Computed values

Compound  Symmetry  System  Theory  Remark  Result
reaction Rh(MeCp)(chd)* → Rh(MeCp)* + chd* on Rh(111) precovered with 1.3 (MeCp) per nm²  -  1.57 nm² cell, chd: 1,3-cyclohexadiene  harmonic transition-state theory on r2SCAN+rVV10//rev-vdW-DF2  the same calculation in rev-vdW-DF2 missed its lab check on clean surfaces' barriers; the barrier may be too high, as the path starts above the reactants' lowest state; the energy of spin polarization is rev-vdW-DF2's; the saddle is mainly another motion than the bond's breaking; the slab's lower magnetic state isn't used; may be too fast, as any rise to the separated fragments isn't counted  log10 of the forward rate constant in s⁻¹ at 200 °C -1.7; log10 of the forward rate constant in s⁻¹ at 300 °C 0.7; log10 of the forward rate constant in s⁻¹ at 400 °C 2.4; log10 of the reactive sticking probability at 300 °C, assuming no blocking by the layer -4.7
clean Al(111)  -  ordered monolayer of the thiol C11H25NS (R-SH → RS* + ½ H2, R = 11-aminoundecyl), areal density 3.63 nm⁻², 1-molecule supercell  rev-vdW-DF2  this kind of calculation missed its lab check  ML thickness (top atom of uncoated substrate to top atom of film, leaving out H) 12.1 angstrom
Ga vacancy near the pseudomorphic Al₀.₅Ga₀.₅N/GaN(0001) interface  -  GaN (0001) Ga-face against Al₀.₅Ga₀.₅N, interface 1, 6.2 Å into GaN, site bonded to 4 N  HISS  one site in one model; the defect moves or rebonds away from this site; a broken-symmetry spin state; the same calculation in HSE06 missed its lab check  disproportionation energy U_eff for 2 D^q → D^(q+1) + D^(q−1), q = +2 -1.05 eV; disproportionation energy U_eff for 2 D^q → D^(q+1) + D^(q−1), q = +1 0.93 eV
wurtzite gallium(III) nitride  P6₃mc  complex of a Ge atom occupying a Ga lattice site and a Li atom occupying a Ga lattice site, charge 0, spin 1/2, about Cs symmetry, nucleus: N with 4 Ga at 1.94 to 1.96 Å, 2.99 Å from the atom with the most spin, mean of 2 alike  r2SCAN on HSE06 geometries  -  ¹⁴N NQCC 0.24 MHz; spin density integrated over the atom's Voronoi cell 0.049 electrons
γ-InSe (R3m) with 6.25 % of the In atoms substituted by Cd, i.e. 1.1×10²¹ Cd per cm³  -  bulk layered crystal, periodic neutral dopants, site beside 3 Se and 1 In (lower half of its layer, along z), undoped r2SCAN+rVV10 lattice, site symmetry 3m, no SOC  LAK on r2SCAN+rVV10 geometries  not checked against measurements; another form is close in energy, and other methods may prefer it  EF depth below EV (undoped host in the RBA, same hole density p) 0.462 eV; rigid-band DOS at EF of the host at the same p-type carrier concentration 4.1e+21 per eV per cm³
β-Si₃N₄ (0001) surface without adsorbates  -  C atom (bonded to 3 H and Pt; C-Pt 1.99 Å) of intact adsorbed Pt(MeCp)Me3, adsorbate coverage of 0.67 per nm²  PBEsol ΔSCF on r2SCAN+rVV10 geometries  not checked against measurements; the surface is metastable, as it has a lower form; partly dissociated, with a bond stretched by over 18%; at best metastable, as a reacted form is lower  core-level C 1s binding-energy shift (relative to C bonded to 3 H and Pt in gaseous Pt(MeCp)Me3) 1.56 eV
amorphous Ta2O5 with 4.7 OH per nm²  -  reaction O-Hf(C5H5)(NMe2)2* + H2O → O-Hf(C5H5)(NMe2)(OH)* + HNMe2 (co-reactant's ligand exchange; following O-H* + HfCp(NMe2)3 → O-Hf(C5H5)(NMe2)2* + HNMe2; the grafted Hf is bonded to one O of the surface), 1.27 nm² cell  ωB97M-V//r2SCAN+rVV10  r2SCAN+rVV10 missed its lab check on barriers; a higher saddle may lie on the way; a lower path may exist; one patch of a glass that a learned potential made; other bonds change too; the barrier may be largely the molecule's release from another site; the path ends above the lowest product, and the step's own rise may be far lower; the starting surface has a lower form  overall activation energy, largest rise from any state to a later one, with desorption included 1.40 eV
dangling bond on a silicon atom with two Si and one O nearest neighbors, in the vicinity of the SiO₂/Si(001) interface  -  1.2 Å into the Si from interface 1, total charge +1, reaction: Si-H + H in a bond of the channel → bare Si + H2  r²SCAN  one path at one site in one model; the same calculation in HSE06 missed its lab check  energy at the top of the reaction barrier, taking an isolated uncharged dangling bond plus free H₂ plus a hole at the silicon valence-band top as zero 0.66 eV; energy of the final configuration relative to an isolated uncharged dangling bond, H₂ in vacuum and a hole at the valence-band maximum of silicon -0.05 eV
reaction of H₃PO₄ with Si(OH)₂F–OSiH₃ (model compound for SiO₂) that cleaves the Si–O linkage in aqueous solution  -  associative attack at 1 molar etchant, with 6 more water molecules included explicitly  LC-ωPBE-D3(BJ)/SMD//B3LYP-D4  this method missed its lab check  Gibbs free energy of association of the separated reactants into the reactant complex at 25 °C 25.8 kJ mol⁻¹; G(TS1) − G(separated reactants) for Si–O formation at 25 °C 45.0 kJ mol⁻¹; ΔG for forming the first intermediate, an adduct, from the separate reactants at 25 °C 34.8 kJ mol⁻¹; ΔG of TS2 vs. separated reactants (H transfer, 25 °C) 53.5 kJ mol⁻¹; ΔG of the second intermediate vs. separated reactants (adduct, 25 °C) 51.0 kJ mol⁻¹; Gibbs free energy of TS3 (Si-O bond cleavage) relative to the separated reactants at 25 °C 62.5 kJ mol⁻¹
Ti-doped m-HfO₂ (P21/c), 12.5 cat% Ti  -  εxx = εyy = -2% referred to the polar phase's (111) plane, this phase's own lowest-energy orientation, one SQS realization, Hf₂₈Ti₄O₆₄  HSE06 on r2SCAN+rVV10 geometries  not checked against measurements; the monoclinic phase is strongly distorted  energy difference from the polar Pca2_1 film, E − E_film(Pca2_1) -44.5 meV per formula unit
one N guest atom on free-standing monolayer 1H-MoS₂ with a top-and-bottom pair of V_S (closest possible)  -  -  HSE06-D3(BJ) on r2SCAN+rVV10 geometries  barely checked against measurements  E(host) + E(free atom) − E(host + atom) at the lowest-energy site 6.94 eV; energy relative to ½ N₂, at its deepest site -2.07 eV; energy of the deepest site relative to adsorption on the pristine sheet -5.90 eV
α-quartz SiO2  P3221  Ge on Si's site next to Zr on Si's site, charge -1, spin 1/2, about C1 symmetry, nucleus: O with 1 Ge at 1.80 Å and 1 Zr at 1.92 Å, 1.8 Å from the atom with the most spin  r2SCAN on HSE06 geometries  a lower, rearranged state exists; in a test radical the isotropic part was over 25% off the all-electron value  isotropic ¹⁷O hyperfine constant A_iso -11.4 MHz; ¹⁷O dipolar hyperfine coupling T (A∥ = a_iso + 2T) -4.29 MHz
gas-phase dissociation Co(CO)(NO)(NMe3)⁺ → Co(NO)(NMe3) + CO⁺  -  -  ωB97M-V//ωB97X-D3(BJ)  not checked against measurements; spin-contaminated  dissociation energy (T = 0 K) 9.06 eV
4H-carborundum  -  complex of a Ga atom occupying a Si lattice site and an O atom occupying a C lattice site, 4H polytype, charge 0, spin 1/2, on the hexagonal site of Si and the quasi-cubic site of C, about C1 symmetry, nucleus: Ga with 3 C at 1.96 Å and 1 O at 2.15 Å, part of the defect, 3.37 Å from the atom with the most spin  r2SCAN on HSE06 geometries  -  ⁶⁹Ga quadrupolar coupling constant CQ 84.1 MHz; spin density integrated over the atom's Voronoi cell 0.034 electrons
cubic SrTiO3 (Pm-3m) with Si on 3.7% of the Ti sites (6.2×10²⁰ cm⁻³)  -  periodic array of neutral dopants, at the undoped r2SCAN lattice, no spin-orbit coupling  LAK on r2SCAN geometries  the same calculation in HSE06 missed its lab check  calculated ΔEg on doping (host-like band edges) -0.027 eV
Ge4SeS3  P-1  P on Ge's site, an ordered alloy, on the 2i site with 2 S + 1 Se neighbours at a mean 2.47 Å  DD-RSH-CAM  this method missed its lab check  highest stable charge state 1 e; lowest stable charge state -1 e
pristine AlN(10-10)  -  C atom (in C4F3; bonded to F and 2 C) of reacted hexafluorobutadiene (split into 3 × F (on Al) and C4F3 (on Al and N)), adsorbate coverage of 1.08 per nm²  r2SCAN+rVV10  other products may be lower  interatomic distance between bonded C and F atoms 1.33 angstrom; shortest C-C bond distance 1.36 angstrom; C-C bond length (max) 1.45 angstrom; vertical position with respect to the top non-H surface atom prior to adsorption 2.3 angstrom
amorphous Ga-Zn oxide (Ga:Zn = 5:1)  -  O atom (neighbours Ga at 1.89 Å (which has 4 O), Ga at 1.91 Å (5 O), Ga at 2.05 Å (5 O); 2.55 Å from the defect) at an O vacancy (charge +2; the missing O was bonded to 3 Ga and 1 Zn; nearest metals Ga at 1.9 Å, Ga at 2.3 Å, Zn at 2.5 Å, Ga at 2.8 Å and Ga at 3.0 Å), 1 eV broadening, energy scale calibrated to ZnO's measured peak  LAK with a full core hole on r2SCAN geometries  such values missed their lab check; a learned potential made the glass; includes a lasting rearrangement of the glass  O K-edge absorption threshold (taken at a cross-section of 0.25 Mb) 532.53 eV; spectral centroid Ec of the oxygen K-edge absorption in the range 528 to 548 eV 538.42 eV; position of the 1st of 3 absorption peaks at the O K edge 534.2 eV; O K-edge XAS peak position (peak 2 of 3) 536.5 eV; position of the 3rd of 3 oxygen K-edge X-ray absorption peaks 546.9 eV
V monomer on W(100)  -  -  transition-state theory on PBEsol with r2SCAN+rVV10's prefactor  the same calculation in r2SCAN+rVV10 missed its lab check on barriers; the prefactor is assumed, and may be tenfold off  adatom-surface atom exchange rate per path at 25 °C 3.6e-22 s⁻¹; adatom-surface atom exchange rate per path at 100 °C 2.9e-15 s⁻¹; adatom-surface atom exchange rate per path at 250 °C 2.1e-07 s⁻¹; adatom-surface atom exchange rate per path at 400 °C 0.0049 s⁻¹
Mo2C  Pbcn  O migration by the interstitial mechanism, in the fastest direction, along [001], under 1 bar of O2, as if the solution stayed dilute and no compound formed  r2SCAN+rVV10 + harmonic transition-state theory on rescaled r2SCAN geometries and vibrations  not checked against measurements; the lowest interstitial has a host atom off its site, which may take a high barrier to reach; in the undisturbed crystal it would dissolve less, bind to vacancies more strongly and perhaps move faster; reaching this path from the most stable site may cost more; beyond the dilute limit, so only a formal value  log10 permeability in atoms/(m·s) at 100 °C 13.1; log10 permeability in atoms/(m·s) at 400 °C 14.9
amorphous gallium-zinc oxide (1:2 Ga:Zn)  -  O atom (bonded to 2 Ga and 2 Zn; 3.05 Å from the defect) at an O vacancy (charge 0; the missing O was bonded to 1 Ga and 2 Zn; nearest metals Ga at 1.5 Å, Zn at 1.5 Å, Zn at 2.1 Å, Ga at 3.2 Å and Zn at 3.4 Å)  LAK on r2SCAN geometries  such values missed their lab check; a learned potential made the glass; the sign means little, as η is near 1  ¹⁷O quadrupole coupling constant (C_Q) -4.20 MHz
freestanding (110)-oriented film of SnO₂ in the α-PbO₂ structure (Pbcn, 2 cation layers thick)  -  Miller indices referred to a 4.7 × 5.7 × 5.2 Å cell, clean surface  one-shot HSE06 on r2SCAN+rVV10 orbitals and geometries  not checked against measurements; the k-mesh can miss a band edge  two-surface average ionization energy (IE) 8.48 eV; EA (average of both surfaces) 5.42 eV; calculated Eg (counting any surface states) 3.1 eV
P-4m2 phase of InAlP₂ in which beryllium substitutes for 12.5% of the indium atoms (1.4×10²¹ dopants per cm³)  -  long-range-ordered alloy, regularly spaced neutral dopants, constrained to the pristine r2SCAN cell, no SO coupling  r²SCAN  not checked against measurements  E_VBM − EF of the pure host at equal hole concentration with a homogeneous compensating background charge 0.294 eV
gas-phase protolysis ScCp2Cl + CH3CH2OH → Sc(CH3CH2O)Cp2 + HCl  -  -  ωB97X-D3(BJ)  -  entropy of reaction at 298 K and 1 bar -32.7 J/(mol K); zero-point vibrational energy contribution to the heat of reaction -12.8 kJ mol⁻¹